According to DFT (r2SCAN), BeSrAsH [P3m1] has an E$_f$ of -0.87 eV atom⁻¹.
According to MS0, Al$_2$In$_3$Ti$_3$(10$\bar{1}$0) [P$\bar{6}$2m] (t$_{film}$ = 6.4 Å) (remark: doubtful: it includes the strain energy of another functional's geometry) has a surface formation energy of 1.41 J/m^2.
At the r2SCAN+SOC level, Ga$_2$Ca$_3$Ge$_2$ [Immm] (remark: doubtful: it includes the strain energy of another functional's geometry) shows an E$_f$ of -0.71 eV atom⁻¹.
According to optB88-vdW, NiLaGeN(100) [P4/nmm] (t$_{film}$ = 5.7 Å) has an E$_{vac}$ − E$_F$ of 2.88 eV.
At the r2SCAN+D3(BJ)-ATM level, IrTaO$_4$ [C2/m] shows a calculated bandgap of 1.52 eV.
According to TPSS, arsenic substituting for sulfur in SnCdAg$_2$S$_2$Se$_2$ [Fmm2] (1 of 8 replaced) (remark: doubtful: it includes the strain energy of another functional's geometry) has a substitution energy of 1.33 eV.
At the hybrid DFT (HSE06) level, Zn2HfGeO6 [R3] shows a calculated bandgap of 4.68 eV.
According to DFT-LDA, L12 Ni3Ge [Pm-3m] has a near-Fermi-level density of states (DOS, window half-width ≈ 0.4 eV) of 0.694 states/eV per atom.
According to HISS, GaPd$_6$CaSr [Cm] has a near-Fermi-level density of states (DOS, window half-width ≈ 0.4 eV) of 0.234 states/eV per atom and an excess enthalpy over a mechanical mixture of C2/m Ca$_2$Pd$_6$Ga and C2/m Sr$_2$Pd$_6$Ga of 2.619 meV/atom.
According to vdW-DF-cx, WSeO$_6$ [P312] has a calculated bandgap of 1.24 eV.
According to DFT (PBEsol), a neutral ruthenium vacancy in Ir$_3$Ru [Pm$\bar{3}$m] (Ru-rich case, periodic cell with 32 atoms) has an energy of formation of 1.84 eV.
At the DFT (PBEsol) level, NiZr$_4$Ge(100) [I422] (t$_{film}$ = 13.0 Å) shows an E$_{vac}$ − E$_F$ of 3.14 eV.
According to DD-RSH-CAM, Se substituting for I (site 1 of 2) in RbKSr2I6 [R3] (1 in 18) (remark: doubtful) has a calculated largest gap near E$_F$ of 3.516 eV.
According to DFT (r2SCAN), Ag$_3$Cd$_2$Pd$_4$ [Immm] has an E$_f$ of -0.20 eV atom⁻¹.
According to DFT (r2SCAN), titanium substituting for tungsten in 2H-WTe$_2$ (x_Ti = 5.56%) (remark: doubtful: the moment doesn't fit the electron count, so bands are partly filled on this k-mesh) has a net magnetic moment of the simulation cell (spin only) of 0.977 Bohr magnetons and a largest local magnetic moment (spin contribution) of 0.175 Bohr magnetons.
According to DFT (PBEsol), neutral platinum on the silicon site in Pt$_4$CaSi$_2$ [P4$_2$/mnm] (28-site supercell, all Δμ = 0 relative to the elemental phases) has an energy of formation of 2.05 eV.
According to r2SCAN+D3(BJ)+SOC, In$_5$YCa$_4$(110) [P4/mmm] (t$_{film}$ = 10.7 Å) (remark: doubtful) has a near-Fermi-level density of states (DOS, window half-width ≈ 0.2 eV) of 0.618 states/eV per atom.
At the DFT (r2SCAN) level, NbHf$_3$N$_4$(11$\bar{2}$0) [R$\bar{3}$m] (t$_{film}$ = 4.7 Å) shows a nearest-neighbor distance averaged over all atoms of 2.173 Å, a height difference between the highest and lowest nuclei in the film of 3.171 Å and a smallest interatomic separation of 2.132 Å.
At the HISS level, Ag$_6$LaSr$_2$(10$\bar{1}$0) [P6/mmm] (t$_{film}$ = 7.1 Å) (remark: doubtful) shows a near-Fermi-level density of states (DOS, window half-width ≈ 0.2 eV) of 0.478 states/eV per atom.
According to SOGGA, the (11-20) surface of NiCuAl2 [R3m] (5.5 Å film) has an E$_{vac}$ − E$_F$ of 4.42 eV.
According to DFT-LDA, AuSn4Sb3 [Pmn21] has a near-Fermi-level density of states (DOS, window half-width ≈ 0.4 eV) of 0.207 states/eV per atom.
According to rVV10, a neutral sulfur vacancy (site 2 of 3) in ZrHfS$_3$Te [P$\bar{3}$m1] (36-site supercell, all Δμ = 0 relative to the elemental phases) has an energy of formation of 4.08 eV.
At the DFT (r2SCAN) level, gold substituting for copper (6-fold site) in Cu$_4$PtSr [P$\bar{6}$m2] (1 of 24 replaced) shows a near-Fermi-level density of states (DOS, window half-width ≈ 0.4 eV) of 0.279 states/eV per atom.
At the hybrid DFT (HSE06) level, a neutral Mg interstitial in SrMgIrO6 [P312] (27-atom cell, from the pure elements) (remark: doubtful: it includes the strain energy of another functional's geometry) shows an energy of formation of -6.40 eV.
According to hybrid DFT (HSE06), AlFe$_2$(110) [I4$_1$/amd] (t$_{film}$ = 6.3 Å) has an E$_{vac}$ − E$_F$ of 4.06 eV.
At the DFT (PBEsol) level, a film with its surfaces parallel to the (110) planes of InZnLaCa (roughly 8 Å in thickness, outermost Ca sites occupied by Sr) shows a near-Fermi-level density of states (DOS, window half-width ≈ 0.2 eV) of 0.637 states/eV per atom.
At the DFT (PBEsol) level, a neutral selenium vacancy (site 2 of 2) in Sc$_4$GeTeSe$_2$ [P2/m] (32-site supercell) shows a near-Fermi-level density of states (DOS, window half-width ≈ 0.4 eV) of 0.454 states/eV per atom.
At the DFT (r2SCAN) level, tin substituting for gallium in Ga$_2$CoMn [I4/mmm] (1 of 16 replaced) (remark: doubtful: it relaxed to a cell whose proportions differ from the given one's by over 8%) shows a substitution energy of 1.09 eV.
At the DFT (r2SCAN) level, titanium substituting for hafnium (13-fold site) in AuRhHf$_4$ [P4/mmm] (1 of 16 replaced) shows an a of 3.228 Å, a lattice constant c of 11.10 Å, a mean distance between the dopant and its 13 nearest neighbours of 3.027 Å and a volume change per atom of -1.024 %.
At the MACE-MPA-0 (machine-learned potential) level, Ru4NiAl5 [P4/mmm] (remark: without LO-TO splitting) shows a highest-frequency Γ mode without LO–TO splitting of 338 1/cm.
At the MACE-MPA-0 (machine-learned potential) level, carbon substituting for oxygen (site 1 of 4) in Ga$_4$CaO$_7$ [C2/c] (1 of 14 replaced) shows a substitution energy of 7.18 eV.
According to rMS-RPBEl, Ag$_4$TeO$_4$S [P2$_1$3] (remark: doubtful: it includes the strain energy of another functional's geometry) has an E$_f$ of -0.55 eV atom⁻¹.